compound  system  theory  remark  result
reaction Cu(hfac)(vtms)* → Cu(CF3C(O)CC(CF3)O)(vtms)* + H* on Al-terminated θ-CuAl2(001) precovered with 13.7 H per nm²  1.83 nm² cell, hfac: hexafluoroacetylacetonate, vtms: vinyltrimethylsilane, SiC5H12  harmonic transition-state theory on optB88-vdW//rev-vdW-DF2  the same calculation in rev-vdW-DF2 missed its lab check on clean surfaces' barriers; the barrier may be far too high, as the path may not begin at the reactant's lowest pose; the surface itself rearranges; the layer rearranges into a higher form than its reference, and a lower one may exist; may include a further rebuilding of the surface; may be too fast, as any rise to the separated fragments isn't counted  log10 of the reaction probability per collision from the gas (300 °C, if the layer doesn't block it) -5.5
the reaction HCOOH* → HCO* + OH* on Rh(211) precovered with 2.8 CH2CHCH2 per nm²  1.07 nm² cell  harmonic transition-state theory on rev-vdW-DF2  this method missed its lab check on clean surfaces' barriers; the layer rearranges into a higher form than its reference, and a lower one may exist; any barrier to entering the layer is left out  log10 of the reaction probability per collision from the gas (300 °C, if the layer doesn't block it) -3.9
surface reaction (CH3)3CNH2_ads → CH3C(CH2)(CH3)NH2_ads + H_ads on Ir(111) with 2.9 × 10¹⁴ cm⁻² of preadsorbed PF3  slab cell with a surface area of 1.03 nm²  harmonic transition-state theory on RPBE//rev-vdW-DF2  any barrier to entering the layer is left out; may be too fast, as any rise to the separated fragments isn't counted  log10 of the reaction probability per collision from the gas (300 °C, if the layer doesn't block it) -12.6
surface reaction MoO2I2_ads → MoOI2_ads + O_ads on Mo(110) with 14.3 × 10¹⁴ cm⁻² of preadsorbed Al  slab cell with a surface area of 1.12 nm²  harmonic transition-state theory on optB88-vdW//rev-vdW-DF2  the same calculation in rev-vdW-DF2 missed its lab check on clean surfaces' barriers; may be too fast, as any rise to the separated fragments isn't counted  log10 of the reaction probability per collision from the gas (300 °C) 0.0
the reaction Si3H8* → SiH3SiH2SiH2* + H* on Si-terminated CoSi2(111) precovered with 3.4 (EtCp) per nm²  1.49 nm² cell  harmonic transition-state theory on RPBE//rev-vdW-DF2  the layer has a lower arrangement that the search missed; the barrier may be too high, as the path starts above the reactants' lowest state  log10 of the reaction probability per collision from the gas (300 °C, if the layer doesn't block it) -30.2
the reaction SiHCl3* → SiCl3* + H* on Ni/Si-terminated NiSi(111) precovered with 7.8 Ni per nm²  1.16 nm² cell  harmonic transition-state theory on r²SCAN+rVV10//rev-vdW-DF2  the same calculation in rev-vdW-DF2 missed its lab check on clean surfaces' barriers; no saddle, as the path falls straight to the products; may be too fast, as any rise to the separated fragments isn't counted  log10 of the reaction probability per collision from the gas (300 °C) 0.0
Cl transfer to the surface (SiH3Cl* → SiH3* + Cl*) on the Si-terminated TaSi2(10-12) slab with a preadsorbed I layer of 6.5 atoms nm⁻²  slab cell with a surface area of 1.53 nm²  harmonic transition-state theory on rev-vdW-DF2  this method missed its lab check on clean surfaces' barriers; the barrier may be far too high, as the path may not begin at the reactant's lowest pose; the surface itself rearranges; the search may have missed a lower arrangement of the layer  log10 of the reaction probability per collision from the gas (300 °C, if the layer doesn't block it) -17.5
the reaction HCOOH* → COOH* + H* on Ru(10-15) precovered with 0.6 cymene per nm²  1.69 nm² cell, cymene: p-cymene  harmonic transition-state theory on r²SCAN+rVV10//rev-vdW-DF2  the same calculation in rev-vdW-DF2 missed its lab check on clean surfaces' barriers; the search may have missed a lower arrangement of the layer; any barrier to entering the layer is left out  log10 of the reaction probability per collision from the gas (300 °C, if the layer doesn't block it) 0.0
the reaction AlH(CH3)2* → Al(CH3)2* + H* on Al/Ni-terminated NiAl(110) precovered with 2.4 dmap per nm²  1.64 nm² cell, dmap: 1-dimethylamino-2-propoxide  harmonic transition-state theory on r²SCAN+rVV10//rev-vdW-DF2  the same calculation in rev-vdW-DF2 missed its lab check on clean surfaces' barriers; the layer has a lower arrangement that the search missed; any barrier to entering the layer is left out; only an estimate, as no saddle converged  log10 of the reaction probability per collision from the gas (300 °C, if the layer doesn't block it) 0.0
reaction Ru(Me-amd)2(CO)2* → Ru(Me-amd)(CO)2* + Me-amd* on Al-terminated RuAl(100) precovered with 13.6 H per nm²  1.61 nm² cell, Me-amd: N,N'-dimethylacetamidinate  harmonic transition-state theory on optB88-vdW//rev-vdW-DF2  the same calculation in rev-vdW-DF2 missed its lab check on clean surfaces' barriers; the barrier may be far too high, as the path may not begin at the reactant's lowest pose; any barrier to entering the layer is left out; DFT didn't follow the whole path; may be too fast, as any rise to the separated fragments isn't counted  log10 of the reaction probability per collision from the gas (300 °C, if the layer doesn't block it) 0.0
transfer of one chlorine atom from Al(CH3)2Cl* to the surface, leaving Al(CH3)2*, on IrAl(110) (Al/Ir-terminated, 2.9 preadsorbed PF3/nm²)  slab cell with a surface area of 1.02 nm²  harmonic transition-state theory on optB88-vdW//rev-vdW-DF2  the same calculation in rev-vdW-DF2 missed its lab check on clean surfaces' barriers; no saddle was found on the path; may be too fast, as any rise to the separated fragments isn't counted  log10 of the reaction probability per collision from the gas (300 °C, if the layer doesn't block it) 0.0
the reaction SiH3CH3* → SiH2CH3* + H* on Si-terminated MnP-type RhSi(011) (axes b < a < c) precovered with 8.8 CH3 per nm²  1.58 nm² cell  harmonic transition-state theory on RPBE//rev-vdW-DF2  the layer has a lower arrangement that the search missed; the barrier may be too high, as the path starts above the reactants' lowest state; counts from the reactant's rearranged layer; the top may be too high, as its layer is in a higher form than the reactant's; the search may have missed a lower arrangement of the layer  log10 of the reaction probability per collision from the gas (300 °C, if the layer doesn't block it) -25.6
H transfer to the surface (SiH3CH3* → SiH2CH3* + H*) on the Si-terminated Mo3Si(110) slab with a preadsorbed O layer of 17.0 atoms nm⁻²  slab cell with a surface area of 1.35 nm²  harmonic transition-state theory on r²SCAN+rVV10//rev-vdW-DF2  the same calculation in rev-vdW-DF2 missed its lab check on clean surfaces' barriers; the layer has a lower arrangement that the search missed; the surface itself rearranges; counts from the reactant's rearranged layer; the top may be too high, as its layer is in a higher form than the reactant's; the search may have missed a lower arrangement of the layer; may include a further rebuilding of the surface  log10 of the reaction probability per collision from the gas (300 °C, if the layer doesn't block it) -7.6
elementary step CoH(PF3)4* → Co(PF3)4* + H* on CoSi(100) (Co/Si termination, I precoverage 3.8 nm⁻²)  slab cell with a surface area of 1.56 nm²  harmonic transition-state theory on rev-vdW-DF2  this method missed its lab check on clean surfaces' barriers; the search may have missed a lower arrangement of the layer; any barrier to entering the layer is left out; may be too fast, as any rise to the separated fragments isn't counted  log10 of the reaction probability per collision from the gas (300 °C, if the layer doesn't block it) -5.9
NbI5* → NbI4* + I* elementary reaction on Si-terminated NbSi2 ((10-12) facet) with an I precoverage of 5.2 per nm²  slab cell with a surface area of 1.53 nm²  harmonic transition-state theory on rev-vdW-DF2  this method missed its lab check on clean surfaces' barriers; any barrier to entering the layer is left out; only an estimate, as no saddle converged; may be too fast, as any rise to the separated fragments isn't counted  log10 of the reaction probability per collision from the gas (300 °C, if the layer doesn't block it) 0.0
elementary step Ti(CH3CH(CH3)O)4* → Ti(CH3CH(CH3)O)3* + CH3CH(CH3)O* on an Cl-precovered (7.7 nm⁻²) Si-terminated C54-TiSi2(111) slab  slab cell with a surface area of 1.82 nm²  harmonic transition-state theory on rev-vdW-DF2  this method missed its lab check on clean surfaces' barriers; the surface itself rearranges; the layer rearranges into a higher form than its reference, and a lower one may exist; may include a further rebuilding of the surface; any barrier to entering the layer is left out; may be too fast, as any rise to the separated fragments isn't counted  log10 of the reaction probability per collision from the gas (300 °C, if the layer doesn't block it) -12.5
reaction Ni(CH2CHCH2)(Cp)* → Ni(CH2CHCH)(Cp)* + H* on Ni-terminated δ-Ni2Si(100) (axes b < a < c) precovered with 7.6 H per nm²  slab cell with a surface area of 1.05 nm²  harmonic transition-state theory on rev-vdW-DF2  this method missed its lab check on clean surfaces' barriers; the barrier may be too high, as the path starts above the reactants' lowest state; the layer rearranges into a higher form than its reference, and a lower one may exist; may be too fast, as any rise to the separated fragments isn't counted  log10 of the reaction probability per collision from the gas (300 °C, if the layer doesn't block it) 0.0
reaction AlCl3* → AlCl2* + Cl* on Al-terminated γ-TiAl(110) precovered with 8.8 Cl per nm²  slab cell with a surface area of 1.37 nm²  harmonic transition-state theory on optB88-vdW//rev-vdW-DF2  the same calculation in rev-vdW-DF2 missed its lab check on clean surfaces' barriers; the layer has a lower arrangement that the search missed; the surface itself rearranges; the layer rearranges into a higher form than its reference, and a lower one may exist; the search may have missed a lower arrangement of the layer; may include a further rebuilding of the surface; the layer is metastable; only an estimate, as no saddle converged; may be too fast, as any rise to the separated fragments isn't counted  log10 of the reaction probability per collision from the gas (300 °C, if the layer doesn't block it) -10.7